Computed values

Within scalar-relativistic ωB97M-V, an isolated pair of neutral In and Hg atoms (lowest electronic state found, relative to the separate atoms) (remark: not checked against measurements) is found to have an interaction energy ΔE_int at 0.9 Å of 517.4 eV, an interaction energy ΔE_int at 1 Å of 331.0 eV, an interaction energy ΔE_int at 1.1 Å of 216.0 eV, an interaction energy ΔE_int at 1.2 Å of 143.0 eV, an interaction energy ΔE_int at 1.3 Å of 93.87 eV and an interaction energy ΔE_int at 1.4 Å of 61.83 eV.

Within scalar-relativistic r2SCAN, an isolated pair of neutral Fe and Sn atoms (lowest electronic state found, relative to the separate atoms) (remark: not checked against measurements) is found to have an interaction energy ΔE_int at 2.2 Å of -1.797 eV.

a neutral He atom interacting with a neutral Ga atom in vacuum (lowest electronic state found, relative to the separate atoms) was studied in scalar-relativistic MP2 (remark: not checked against measurements), where its interaction energy ΔE_int at 0.7 Å equals 52.42 eV, its interaction energy ΔE_int at 0.8 Å equals 32.39 eV, its interaction energy ΔE_int at 0.9 Å equals 20.32 eV, its interaction energy ΔE_int at 1 Å equals 13.02 eV, its interaction energy ΔE_int at 1.1 Å equals 8.568 eV and its interaction energy ΔE_int at 1.2 Å equals 5.801 eV.

Within scalar-relativistic LDA, a neutral Ne atom interacting with a neutral As atom in vacuum (lowest electronic state found, relative to the separate atoms) (remark: not checked against measurements) is found to have an interaction energy ΔE_int at 0.15 Å of 10958.0 eV, an interaction energy ΔE_int at 0.2 Å of 6319.0 eV, an interaction energy ΔE_int at 0.25 Å of 4040.4 eV, an interaction energy ΔE_int at 0.3 Å of 2653.9 eV, an interaction energy ΔE_int at 0.35 Å of 1798.0 eV and an interaction energy ΔE_int at 0.4 Å of 1256.6 eV.

Within scalar-relativistic MP2, an isolated pair of neutral P and Ta atoms (lowest electronic state found, relative to the separate atoms) (remark: not checked against measurements) is found to have an interaction energy ΔE_int at 0.45 Å of 2137.8 eV, an interaction energy ΔE_int at 0.5 Å of 1536.2 eV, an interaction energy ΔE_int at 0.6 Å of 834.8 eV, an interaction energy ΔE_int at 0.7 Å of 490.1 eV and an interaction energy ΔE_int at 0.8 Å of 303.4 eV.

an isolated pair of neutral He and Ar atoms (lowest electronic state found, relative to the separate atoms) was studied in scalar-relativistic MP2 (remark: the same calculation in r2SCAN missed its lab check on noble gases' repulsion below 80 eV), where its interaction energy ΔE_int at 0.25 Å equals 623.2 eV, its interaction energy ΔE_int at 0.3 Å equals 440.4 eV, its interaction energy ΔE_int at 0.35 Å equals 317.6 eV, its interaction energy ΔE_int at 0.4 Å equals 232.2 eV, its interaction energy ΔE_int at 0.45 Å equals 172.0 eV and its interaction energy ΔE_int at 0.5 Å equals 129.3 eV.

Within scalar-relativistic LDA, a neutral Cl atom interacting with a neutral Ga atom in vacuum (lowest electronic state found, relative to the separate atoms) (remark: not checked against measurements) is found to have an interaction energy ΔE_int at 0.2 Å of 9887.8 eV, an interaction energy ΔE_int at 0.25 Å of 6121.0 eV, an interaction energy ΔE_int at 0.3 Å of 3941.6 eV, an interaction energy ΔE_int at 0.35 Å of 2657.9 eV, an interaction energy ΔE_int at 0.4 Å of 1874.0 eV and an interaction energy ΔE_int at 0.45 Å of 1370.9 eV.

Within scalar-relativistic Hartree-Fock, an isolated pair of neutral Ne and Bi atoms (lowest electronic state found, relative to the separate atoms) (remark: not checked against measurements; lacks spin-orbit coupling, which matters here) is found to have an interaction energy ΔE_int at 2.6 Å of 0.624 eV, an interaction energy ΔE_int at 2.8 Å of 0.360 eV, an interaction energy ΔE_int at 3 Å of 0.207 eV, an interaction energy ΔE_int at 3.25 Å of 0.104 eV and an interaction energy ΔE_int at 3.5 Å of 0.051 eV.

a neutral In atom interacting with a neutral Hf atom in vacuum (lowest electronic state found, relative to the separate atoms) was studied in scalar-relativistic PBE0 (remark: not checked against measurements), where its interaction energy ΔE_int at 0.9 Å equals 418.2 eV and its interaction energy ΔE_int at 1 Å equals 262.2 eV.

Within scalar-relativistic PBE0, a neutral Sb atom interacting with a neutral Xe atom in vacuum (lowest electronic state found, relative to the separate atoms) (remark: not checked against measurements) is found to have an interaction energy ΔE_int at 0.8 Å of 789.5 eV, an interaction energy ΔE_int at 0.9 Å of 505.3 eV, an interaction energy ΔE_int at 1 Å of 326.4 eV, an interaction energy ΔE_int at 1.1 Å of 215.8 eV, an interaction energy ΔE_int at 1.2 Å of 146.7 eV and an interaction energy ΔE_int at 1.3 Å of 102.1 eV.

an isolated pair of neutral Sr and W atoms (lowest electronic state found, relative to the separate atoms) was studied in scalar-relativistic ωB97M-V (remark: not checked against measurements), where its interaction energy ΔE_int at 0.8 Å equals 586.3 eV, its interaction energy ΔE_int at 0.9 Å equals 362.9 eV and its interaction energy ΔE_int at 1 Å equals 228.4 eV.

a neutral Mo atom interacting with a neutral Hf atom in vacuum (lowest electronic state found, relative to the separate atoms) was studied in scalar-relativistic ωB97M-V (remark: not checked against measurements; lacks spin-orbit coupling, which matters here), where its interaction energy ΔE_int at 1.1 Å equals 125.6 eV, its interaction energy ΔE_int at 1.2 Å equals 75.55 eV, its interaction energy ΔE_int at 1.3 Å equals 44.84 eV, its interaction energy ΔE_int at 1.4 Å equals 25.85 eV, its interaction energy ΔE_int at 1.5 Å equals 14.25 eV and its interaction energy ΔE_int at 1.6 Å equals 7.419 eV.

Within scalar-relativistic MP2, a neutral P atom interacting with a neutral Zr atom in vacuum (lowest electronic state found, relative to the separate atoms) (remark: not checked against measurements) is found to have an interaction energy ΔE_int at 0.6 Å of 657.5 eV, an interaction energy ΔE_int at 0.7 Å of 406.2 eV, an interaction energy ΔE_int at 0.8 Å of 265.4 eV, an interaction energy ΔE_int at 0.9 Å of 174.4 eV, an interaction energy ΔE_int at 1 Å of 113.3 eV and an interaction energy ΔE_int at 1.1 Å of 72.31 eV.

a neutral Fe atom interacting with a neutral Ni atom in vacuum (lowest electronic state found, relative to the separate atoms) was studied in scalar-relativistic CCSD(T) (remark: not checked against measurements), where its interaction energy ΔE_int at 0.25 Å equals 7817.6 eV, its interaction energy ΔE_int at 0.3 Å equals 5049.3 eV, its interaction energy ΔE_int at 0.35 Å equals 3442.2 eV, its interaction energy ΔE_int at 0.4 Å equals 2425.4 eV, its interaction energy ΔE_int at 0.45 Å equals 1662.0 eV and its interaction energy ΔE_int at 0.6 Å equals 593.2 eV.

a neutral F atom interacting with a neutral Bi atom in vacuum (lowest electronic state found, relative to the separate atoms) was studied in scalar-relativistic Hartree-Fock (remark: not checked against measurements), where its interaction energy ΔE_int at 0.6 Å equals 663.0 eV, its interaction energy ΔE_int at 0.7 Å equals 389.7 eV and its interaction energy ΔE_int at 0.8 Å equals 239.6 eV.

Within scalar-relativistic PBE0, a neutral Be atom interacting with a neutral Ba atom in vacuum (lowest electronic state found, relative to the separate atoms) (remark: not checked against measurements) is found to have an interaction energy ΔE_int at 0.9 Å of 84.97 eV, an interaction energy ΔE_int at 1 Å of 59.00 eV, an interaction energy ΔE_int at 1.1 Å of 41.00 eV, an interaction energy ΔE_int at 1.2 Å of 28.37 eV, an interaction energy ΔE_int at 1.3 Å of 19.63 eV and an interaction energy ΔE_int at 1.4 Å of 13.69 eV.

a neutral Kr atom interacting with a neutral Os atom in vacuum (lowest electronic state found, relative to the separate atoms) was studied in scalar-relativistic PBE0 (remark: not checked against measurements), where its interaction energy ΔE_int at 0.8 Å equals 576.3 eV, its interaction energy ΔE_int at 0.9 Å equals 357.8 eV and its interaction energy ΔE_int at 1 Å equals 225.6 eV.

a neutral S atom interacting with a neutral Rh atom in vacuum (lowest electronic state found, relative to the separate atoms) was studied in scalar-relativistic r2SCAN (remark: not checked against measurements), where its interaction energy ΔE_int at 2 Å equals -3.880 eV.

an isolated pair of neutral Fe and Tl atoms (lowest electronic state found, relative to the separate atoms) was studied in scalar-relativistic MP2 (remark: not checked against measurements), where its interaction energy ΔE_int at 0.35 Å equals 7559.1 eV and its interaction energy ΔE_int at 0.8 Å equals 461.6 eV.

Within scalar-relativistic ωB97M-V, a neutral In atom interacting with a neutral Xe atom in vacuum (lowest electronic state found, relative to the separate atoms) (remark: not checked against measurements) is found to have an interaction energy ΔE_int at 2.4 Å of 2.307 eV, an interaction energy ΔE_int at 2.6 Å of 1.183 eV, an interaction energy ΔE_int at 2.8 Å of 0.578 eV, an interaction energy ΔE_int at 3 Å of 0.255 eV, an interaction energy ΔE_int at 3.25 Å of 0.060 eV and an interaction energy ΔE_int at 3.5 Å of -0.019 eV.

Within scalar-relativistic MP2, a neutral Br atom interacting with a neutral Sb atom in vacuum (lowest electronic state found, relative to the separate atoms) (remark: not checked against measurements) is found to have an interaction energy ΔE_int at 1 Å of 212.9 eV, an interaction energy ΔE_int at 1.1 Å of 139.2 eV, an interaction energy ΔE_int at 1.2 Å of 92.90 eV, an interaction energy ΔE_int at 1.3 Å of 62.43 eV, an interaction energy ΔE_int at 1.4 Å of 41.66 eV and an interaction energy ΔE_int at 1.5 Å of 27.28 eV.

a neutral Y atom interacting with a neutral Cs atom in vacuum (lowest electronic state found, relative to the separate atoms) was studied in scalar-relativistic MP2 (remark: not checked against measurements; less sure, as one determinant describes the pair poorly), where its interaction energy ΔE_int at 2.4 Å equals 2.608 eV, its interaction energy ΔE_int at 2.6 Å equals 1.486 eV and its interaction energy ΔE_int at 2.8 Å equals 0.900 eV.

Within scalar-relativistic MP2, a neutral H atom interacting with a neutral Ti atom in vacuum (lowest electronic state found, relative to the separate atoms) (remark: not checked against measurements; less sure, as one determinant describes the pair poorly) is found to have an interaction energy ΔE_int at 1.3 Å of -0.225 eV.

a neutral F atom interacting with a neutral Sn atom in vacuum (lowest electronic state found, relative to the separate atoms) was studied in scalar-relativistic MP2 (remark: not checked against measurements), where its interaction energy ΔE_int at 0.2 Å equals 8320.5 eV, its interaction energy ΔE_int at 0.25 Å equals 5122.7 eV, its interaction energy ΔE_int at 0.3 Å equals 3363.3 eV, its interaction energy ΔE_int at 0.35 Å equals 2337.9 eV, its interaction energy ΔE_int at 0.4 Å equals 1686.2 eV and its interaction energy ΔE_int at 0.45 Å equals 1229.1 eV.

Within scalar-relativistic MP2, a neutral Te atom interacting with a neutral Cs atom in vacuum (lowest electronic state found, relative to the separate atoms) (remark: not checked against measurements) is found to have an interaction energy ΔE_int at 2.4 Å of 0.756 eV, an interaction energy ΔE_int at 2.6 Å of -0.809 eV and an interaction energy ΔE_int at 2.8 Å of -1.604 eV.

Within scalar-relativistic CCSD(T), an isolated pair of neutral In and Pb atoms (lowest electronic state found, relative to the separate atoms) (remark: not checked against measurements; lacks spin-orbit coupling, which matters here) is found to have an interaction energy ΔE_int at 1.2 Å of 146.6 eV, an interaction energy ΔE_int at 1.3 Å of 94.75 eV, an interaction energy ΔE_int at 1.4 Å of 61.38 eV, an interaction energy ΔE_int at 1.5 Å of 39.88 eV, an interaction energy ΔE_int at 1.6 Å of 25.90 eV and an interaction energy ΔE_int at 1.8 Å of 10.62 eV.

a neutral Si atom interacting with a neutral Mn atom in vacuum (lowest electronic state found, relative to the separate atoms) was studied in scalar-relativistic Hartree-Fock (remark: not checked against measurements), where its interaction energy ΔE_int at 0.45 Å equals 984.1 eV, its interaction energy ΔE_int at 0.5 Å equals 733.0 eV, its interaction energy ΔE_int at 0.6 Å equals 434.7 eV, its interaction energy ΔE_int at 0.7 Å equals 273.0 eV, its interaction energy ΔE_int at 0.8 Å equals 170.1 eV and its interaction energy ΔE_int at 0.9 Å equals 105.2 eV.

Within scalar-relativistic LDA, an isolated pair of neutral Al and Ge atoms (lowest electronic state found, relative to the separate atoms) (remark: not checked against measurements) is found to have an interaction energy ΔE_int at 1.8 Å of -0.051 eV, an interaction energy ΔE_int at 2 Å of -1.821 eV and an interaction energy ΔE_int at 2.2 Å of -2.775 eV.

Within scalar-relativistic PBE0, a neutral C atom interacting with a neutral In atom in vacuum (lowest electronic state found, relative to the separate atoms) (remark: not checked against measurements) is found to have an interaction energy ΔE_int at 1 Å of 48.09 eV, an interaction energy ΔE_int at 1.1 Å of 30.68 eV, an interaction energy ΔE_int at 1.2 Å of 19.33 eV, an interaction energy ΔE_int at 1.3 Å of 11.78 eV, an interaction energy ΔE_int at 1.4 Å of 6.728 eV and an interaction energy ΔE_int at 1.5 Å of 3.389 eV.

a neutral Na atom interacting with a neutral Tl atom in vacuum (lowest electronic state found, relative to the separate atoms) was studied in scalar-relativistic PBE0 (remark: not checked against measurements), where its interaction energy ΔE_int at 0.6 Å equals 756.2 eV, its interaction energy ΔE_int at 0.7 Å equals 448.2 eV and its interaction energy ΔE_int at 0.8 Å equals 279.8 eV.

an isolated pair of neutral H and Xe atoms (lowest electronic state found, relative to the separate atoms) was studied in scalar-relativistic CCSD(T) (remark: not checked against measurements), where its interaction energy ΔE_int at 0.05 Å equals 10035.7 eV, its interaction energy ΔE_int at 0.07 Å equals 6263.0 eV, its interaction energy ΔE_int at 0.1 Å equals 3635.1 eV, its interaction energy ΔE_int at 0.125 Å equals 2519.6 eV, its interaction energy ΔE_int at 0.15 Å equals 1846.8 eV and its interaction energy ΔE_int at 0.2 Å equals 1109.5 eV.

a neutral Co atom interacting with a neutral Tl atom in vacuum (lowest electronic state found, relative to the separate atoms) was studied in scalar-relativistic r2SCAN (remark: not checked against measurements), where its interaction energy ΔE_int at 0.35 Å equals 7771.3 eV, its interaction energy ΔE_int at 0.4 Å equals 5297.9 eV, its interaction energy ΔE_int at 0.45 Å equals 3740.6 eV, its interaction energy ΔE_int at 0.5 Å equals 2701.9 eV, its interaction energy ΔE_int at 0.6 Å equals 1440.5 eV and its interaction energy ΔE_int at 0.7 Å equals 797.9 eV.